RPBE on rescaled r2SCAN geometries predicts that a free-standing 3.13 nm thick (001) film of MoSi2 (I4/mmm) (24 atomic planes, both surfaces ending in Si 1.29 Å above the adjacent Mo plane as cut) (remark: this method missed its lab check on elements' work functions) has a work function of 4.42 eV. rev-vdW-DF2 predicts that SiF-covered Ir(211) (simulation cell of 1.09 nm² in the surface plane) (remark: at best metastable in rev-vdW-DF2) has an electron work function at a surface coverage of 11.9 nm⁻² of 6.19 eV and a mean Bader charge per adsorbate at 11.9 per nm² of 0.93 e. RPBE on rescaled r2SCAN geometries predicts that a free-standing 0.57 nm thick (110) film of CuAl2 (I4/mcm) (5 atomic layers, Al termination on both faces, as-cut d_12 = 1.35 Å to the subsurface Al layer, ordered O overlayer on the top face, coverage 4.9 atoms nm⁻²) (remark: this method missed its lab check on elements' work functions) has a (Φ_top + Φ_bottom)/2 of 4.84 eV. rev-vdW-DF2 gives an adlayer of Cp on Si-terminated HfSi(210) (axes b < c < a) (simulation cell of 2.14 nm² in the surface plane) an electron work function at a surface coverage of 0.5 nm⁻² of 4.26 eV, a mean Bader charge per adsorbate at 0.5 per nm² of -0.51 e, an electron work function at a surface coverage of 0.9 nm⁻² of 4.14 eV, a mean Bader charge per adsorbate at 0.9 per nm² of -0.52 e, an electron work function at a surface coverage of 1.4 nm⁻² of 4.08 eV and a mean Bader charge per adsorbate at 1.4 per nm² of -0.53 e. rev-vdW-DF2 predicts that an adlayer of atomic Br on W(110) (1.14 nm² cell) has an electron work function at a surface coverage of 0.9 nm⁻² of 4.83 eV, a mean Bader charge per adsorbate at 0.9 per nm² of -0.49 e, an electron work function at a surface coverage of 2.6 nm⁻² of 4.53 eV, a mean Bader charge per adsorbate at 2.6 per nm² of -0.49 e, an electron work function at a surface coverage of 3.5 nm⁻² of 4.39 eV and a mean Bader charge per adsorbate at 3.5 per nm² of -0.50 e. RPBE//r2SCAN+rVV10 gives the clean Cu(111) surface after uptake of 4.6 I atoms/nm² (lateral cell area of 0.66 nm²) (remark: r2SCAN+rVV10 missed its lab check on level shifts) a work function Φ of 4.46 eV and a work function change upon surface modification of -0.20 eV. r2SCAN+rVV10 gives an Nb(100) substrate with a pseudomorphic Pd coating (2 atomic layers thick) a work function Φ of 4.60 eV, a minimum first-layer–substrate Nb distance of 2.66 Å, a mean Bader charge per first-layer atom of -0.67 e, a surface-layer spin moment per atom, magnitude, from Hirshfeld analysis of 0.00 μB and an E_d − E_F of the surface layer of -1.74 eV. r2SCAN+rVV10 gives pseudomorphic Fe on Ir(110) (2 monolayers) a work function Φ of 3.89 eV, a minimum first-layer–substrate Ir distance of 2.66 Å, a mean Bader charge per first-layer atom of 0.35 e, a surface-layer spin moment per atom, magnitude, from Hirshfeld analysis of 3.29 μB and an E_d − E_F of the surface layer of -1.63 eV. rev-vdW-DF2 predicts that adsorbed layer of B atoms on Co(0001) (simulation cell of 0.85 nm² in the surface plane) (remark: lies above a mixture of thinner and denser layers in rev-vdW-DF2) has an electron work function at a surface coverage of 4.7 nm⁻² of 5.41 eV, a mean Bader charge per adsorbate at 4.7 per nm² of -0.11 e, an electron work function at a surface coverage of 7.1 nm⁻² of 5.45 eV and a mean Bader charge per adsorbate at 7.1 per nm² of -0.12 e. rev-vdW-DF2 predicts that SiH-covered Ru(10-11) (simulation cell of 0.93 nm² in the surface plane) has an electron work function at a surface coverage of 15.1 nm⁻² of 3.91 eV and a mean Bader charge per adsorbate at 15.1 per nm² of 0.50 e. r2SCAN+rVV10 gives an inhibitor layer of aniline (bound by aniline + OH* → C6H6N* + H2O) on disordered RuO2 layer on Ru(0001), with 3.8 OH per nm² (a model of ruthenium's native oxide) (1.57 nm² cell, 0.6 molecules per nm²) (remark: one patch of a glass that a learned potential made; sensitive to the site) a work function Φ of 5.19 eV. r2SCAN+rVV10 predicts that an Ag(111) substrate with a pseudomorphic Ru coating (2 atomic layers thick) has a work function Φ of 4.65 eV, a minimum first-layer–substrate Ag distance of 2.86 Å, a mean Bader charge per first-layer atom of 0.06 e, a surface-layer spin moment per atom, magnitude, from Hirshfeld analysis of 0.00 μB and an E_d − E_F of the surface layer of -1.59 eV. RPBE on rescaled r2SCAN geometries predicts that a free-standing 1.13 nm thick (110) film of Al (Fm-3m) (8 ML thick) (remark: this method missed its lab check on elements' work functions) has a work function of 4.08 eV. r2SCAN+rVV10 gives a full inhibitor layer of C6H6 (bound by C6H6 → C6H5* + ½ H2) on bare Mo(110) (1.54 nm² cell, 2.6 molecules per nm²) a work function Φ of 3.43 eV. rev-vdW-DF2 gives atomic I adlayer on Al-terminated Al3Ti(110) (simulation cell of 1.4 nm² in the surface plane) an electron work function at a surface coverage of 5.7 nm⁻² of 4.88 eV, a mean Bader charge per adsorbate at 5.7 per nm² of -0.65 e, an electron work function at a surface coverage of 6.4 nm⁻² of 5.03 eV and a mean Bader charge per adsorbate at 6.4 per nm² of -0.63 e. rev-vdW-DF2 gives an adlayer of atomic N on Si-terminated NiSi2(111) (1.15 nm² cell) (remark: the surface itself rearranges; lies above a mixture of thinner and denser layers in rev-vdW-DF2; may be far too high, as forms that rebuild the surface were set aside) an electron work function at a surface coverage of 3.5 nm⁻² of 5.12 eV, a mean Bader charge per adsorbate at 3.5 per nm² of -1.97 e, an electron work function at a surface coverage of 7.8 nm⁻² of 4.89 eV and a mean Bader charge per adsorbate at 7.8 per nm² of -2.07 e. RPBE on rescaled r2SCAN geometries gives a free-standing 1.32 nm diameter [010] nanowire of TiSi2 (Fddd) (a < b < c setting, 81 atoms per wire unit cell, composition Ti27Si54) (remark: this method missed its lab check on elements' work functions; partly reconstructed from the ideal cut) a work function of 3.93 eV. rev-vdW-DF2 predicts that an adlayer of atomic Cl on Al/Co-terminated CoAl(110) (0.91 nm² cell) (remark: the surface itself rearranges; at best metastable in rev-vdW-DF2; lies above a mixture of thinner and denser layers in rev-vdW-DF2) has an electron work function at a surface coverage of 12.1 nm⁻² of 6.01 eV and a mean Bader charge per adsorbate at 12.1 per nm² of -0.70 e. RPBE on rescaled r2SCAN geometries gives a free-standing 1.75 nm thick (0001) film of MoP (P-6m2) (11 atomic layers, Mo-terminated on both sides, ordered H adlayer of 5.5 atoms/nm² on the top surface) (remark: this method missed its lab check on elements' work functions) a (Φ_top + Φ_bottom)/2 of 3.99 eV. r2SCAN+rVV10 gives an Au(100) substrate with a pseudomorphic Zn coating (3 atomic layers thick) a work function Φ of 4.15 eV, a minimum first-layer–substrate Au distance of 2.71 Å, a mean Bader charge per first-layer atom of 0.33 e and a surface-layer spin moment per atom, magnitude, from Hirshfeld analysis of 0.00 μB. rev-vdW-DF2 gives the NH3 adlayer on the Ni/Si-terminated NiSi(010) surface (b < a < c) (simulation cell of 1.16 nm² in the surface plane) an electron work function at a surface coverage of 0.9 nm⁻² of 4.22 eV, a mean Bader charge per adsorbate at 0.9 per nm² of -0.03 e, an electron work function at a surface coverage of 3.5 nm⁻² of 2.64 eV, a mean Bader charge per adsorbate at 3.5 per nm² of -0.11 e, an electron work function at a surface coverage of 5.2 nm⁻² of 2.33 eV and a mean Bader charge per adsorbate at 5.2 per nm² of -0.11 e. rev-vdW-DF2 gives Al(CH3)-covered Rh(211) (simulation cell of 1.07 nm² in the surface plane) (remark: at best metastable in rev-vdW-DF2; a forced packing, past saturation) an electron work function at a surface coverage of 12.2 nm⁻² of 4.31 eV and a mean Bader charge per adsorbate at 12.2 per nm² of 1.21 e. RPBE on rescaled r2SCAN geometries gives a free-standing 0.63 nm thick (110) film of RhAl (Pm-3m) (thickness: 3 atomic layers, adsorbate: H (ordered, top side only), coverage: 8 atoms/nm²) (remark: this method missed its lab check on elements' work functions) a (Φ_top + Φ_bottom)/2 of 4.70 eV. r2SCAN+rVV10 gives an Pd(100) substrate with a pseudomorphic Fe coating (2 atomic layers thick) (remark: the slab's magnetism may be an artefact) a work function Φ of 4.03 eV, a minimum first-layer–substrate Pd distance of 2.60 Å, a mean Bader charge per first-layer atom of 0.30 e, a surface-layer spin moment per atom, magnitude, from Hirshfeld analysis of 3.21 μB and an E_d − E_F of the surface layer of -1.54 eV.